compound, case, functional, remark, result
"bare WC(0001), ending in W", "ordered monolayer of the phosphonic acid C6H7O3P (R-PO(OH)2 → RPO3H* + ½ H2, R = phenyl), 4.55 molecules per nm², 2 per cell", rev-vdW-DF2, -, mean number of bonds to the surface 3 per molecule; mean bond length from the molecule's O to the surface's W 2.24 Å
bare Au(111) surface, "ordered monolayer of C6H6O (R-OH → RO* + ½ H2, R = phenyl), 3.43 × 10¹⁴ molecules/cm², 1 per cell", rev-vdW-DF2, without the herringbone reconstruction, mean number of bonds to the surface 1 per molecule; bond length from the molecule's O to the surface's Au 2.32 Å